{"formula": "the aqueous cleavage of the Mo-O bond of MoO2(OH)-OMoO2OH (a cluster model of MoO3) by NH3", "case": "3 further explicit waters, etchant at 1 mol/L, a path on which the metal first binds the new group", "xc": "ωB97M-V/SMD//B3LYP-D4", "remark": "this method missed its lab check; the change with temperature is unreliable; B3LYP-D4 and ωB97M-V disagree, so the saddle may be misplaced; the metal has fewer neighbors than in many solids, so may react far more easily than its film; the metal may hold too few waters; ωB97M-V's barriers on metals are below measured ones; forms with a further bridge, which can be much lower, were left out", "Gibbs energy barrier at 80 °C (largest rise from the reactants or any minimum reached first) [kJ/mol]": 55.2, "log10 of the Eyring rate per bond in s⁻¹ (80 °C, 1 mol/L of etchant)": 4.7}
{"formula": "amorphous mixed oxide of indium, gallium and zinc in the atomic proportions 1:2:1", "case": "O atom (of a hydroxyl; neighbours Zn at 1.93 Å (which has 6 O), Zn at 2.02 Å (5 O); H at 0.967 Å; 0.97 Å from the defect) at interstitial H (charge -1; as a hydroxyl; nearest metals Zn at 2.3 Å, Zn at 2.4 Å, Zn at 2.6 Å, Ga at 2.8 Å and Ga at 3.5 Å)", "xc": "DFT (r2SCAN)", "remark": "not checked against measurements; a learned potential made the glass; metals trap two of the electrons, and in HSE06 such forms are almost never as stable as charge +1; includes a lasting rearrangement of the glass; without the cell's charged background, about 0.2 eV higher per unit of positive charge; with the core hole its sign may differ", "initial-state O 1s binding-energy shift (relative to its element's mean in the defect-free film) [eV]": 0.05, "initial-state O 1s binding-energy shift (relative to the same atom without the defect) [eV]": -0.53}
{"formula": "amorphous In-Zn-O with In:Zn = 5:1", "case": "O atom (neighbours In at 2.10 Å (which has 5 O), In at 2.17 Å (6 O), In at 2.24 Å (6 O), In at 2.26 Å (6 O)), non-defective cell, melt-quench realization 4, spectrum broadened by 1 eV, photon energies calibrated using the experimental ZnO peak", "xc": "r2SCAN with a full core hole", "remark": "not checked against measurements; a learned potential made the glass", "peak cross-section of the O K-edge absorption (1st of 4 peaks) [Mb]": 1.13, "peak cross-section of the O K-edge absorption (2nd of 4 peaks) [Mb]": 0.58, "peak cross-section of the O K-edge absorption (3rd of 4 peaks) [Mb]": 0.94, "peak cross-section of the O K-edge absorption (4th of 4 peaks) [Mb]": 0.49}
{"formula": "β-Ga2O3", "case": "pair made of a Li-on-Ga substitution and a H interstitial defect (Li_Ga–H_i), 4-fold O-coordinated Ga site, mean distance 1.84 Å, total magnetic moment 1 μB for q = 0 and 0 μB for q = -1", "xc": "HISS", "remark": "this method missed its lab check", "transition level above valence band (0/-1) [eV]": 1.95, "transition level below conduction band (0/-1) [eV]": 3.44}
{"formula": "wurtzite ZnO", "sg": "No. 186", "case": "pair made of a Li-on-Zn substitution and a vacancy on the O sublattice (LiZn–VO), spin-1/2 center with charge 0, near-Cs symmetry", "xc": "PBEsol on HSE06 geometries", "remark": "this charge is never the stable one", "net spin on all the Li atoms [electrons]": 0.04, "net spin on all the O atoms [electrons]": 0.41, "net spin on all the Zn atoms [electrons]": 0.55}
{"formula": "anatase (TiO2)", "case": "Sc-on-Ti substitution (ScTi), total spin moment of 0 μB in the +1 charge state and 1 μB in the 0 charge state", "xc": "DFT (r2SCAN)", "remark": "the same atoms are lower as another defect; the spin is unsure; may be a broken-symmetry spin state", "mass-weighted displacement ΔQ between the charge states (+1/0) [amu^½ Å]": 2.10, "largest displacement of an atom between the charge states (+1/0) [Å]": 0.16}
{"formula": "ZrCp(NMe2)3 adsorbed on a free monolayer of WSe2", "case": "not dissociated, surface concentration 0.66E14 cm-2", "xc": "HSE06-D3//r2SCAN+rVV10", "remark": "not checked against measurements", "adsorption energy (negative if bound) [eV]": -1.17}
{"formula": "aqueous silicon–hydrogen bond oxidation in the SiH2(GeH3)–H cluster model of SiGe with ClO⁻ as the oxidizing agent", "case": "1 M etchant, +3 explicit H2O, multi-step oxidation", "xc": "ωB97M-V/SMD//B3LYP-D4", "remark": "this method missed its lab check", "electronic energy of the reactant complex relative to the separated reactants [kJ/mol]": -21.7, "electronic energy of the first transition state relative to the separated reactants (Si-O forms) [kJ/mol]": -18.7, "electronic energy of the intermediate relative to the separated reactants (adduct) [kJ/mol]": -21.7, "electronic energy of the second transition state relative to the separated reactants (H-O forms, Si-H breaks and O-Cl breaks) [kJ/mol]": 45.1, "electronic energy of the product complex relative to the separated reactants [kJ/mol]": -443.6}
{"formula": "reaction C2H5* + O* → CH3CH* + OH* on the Rh(100) surface", "xc": "harmonic transition-state theory on RPBE//rev-vdW-DF2", "log10 of the forward rate constant in s⁻¹ (200 °C, per site at unit coverages)": 4.6, "log10 of the forward rate constant in s⁻¹ (300 °C, per site at unit coverages)": 5.9, "log10 of the forward rate constant in s⁻¹ (400 °C, per site at unit coverages)": 6.9, "log10 of the backward rate constant in s⁻¹ (300 °C, per site at unit coverages)": 2.9}
{"formula": "HfO2", "sg": "No. 29", "case": "pair made of a C-on-O substitution and a C-on-O substitution (CO–CO), charge -1, spin 1/2, on the O site with 4 Hf at a mean 2.18 Å and the O site with 4 Hf at a mean 2.18 Å, about C1 symmetry, nucleus: Hf with 6 O at 2.03 to 2.86 Å and 2 C at 2.16 to 2.19 Å, 2.19 Å from the atom with the most spin", "xc": "PBEsol on HSE06 geometries", "remark": "hardly checked against measurements for such a metal; the electron may be partly the host's own; the orbital term is left out, and may be large; the isotropic part lacks core polarization", "isotropic ¹⁷⁷Hf hyperfine coupling a [MHz]": -11.6, "axial ¹⁷⁷Hf hyperfine coupling b (A∥ = a + 2b) [MHz]": -0.67}
{"formula": "[As(H3SiO4)(OH)2](aq) + H4SiO4(aq) = [As(H3SiO4)2(OH)](aq) + H2O", "case": "ligand, in any protonation state: silicate", "xc": "r2SCAN-D4/SMD//B3LYP-D4 with 12 explicit outer waters", "remark": "not checked against measurements, and ωB97M-V/SMD's mean absolute error on binding constants is 2.5 log units", "log10 of the equilibrium constant at 25 °C": -3.6}
{"formula": "monoclinic ZrO2", "sg": "P21/c", "case": "Ge on Zr's site next to interstitial O, charge +1, C1 symmetry, atom: the defect's O, with 1 O and 2 Zr as neighbours", "xc": "DFT (r2SCAN)", "on-site force constant (stiffest axis, with all other atoms held) [eV/Å²]": 38.1, "on-site force constant (middle axis, with all other atoms held) [eV/Å²]": 10.8, "on-site force constant (softest axis, with all other atoms held) [eV/Å²]": 3.55}